Simulation summary

crystal	theory	remark	length of the Al–H bond in the adsorbed state [angstrom]
AlH(CH3)2Br on the Al/Sc-terminated (111) surface of Al3Sc	rev-vdW-DF2	some starts fell apart, so it may be short-lived	1.83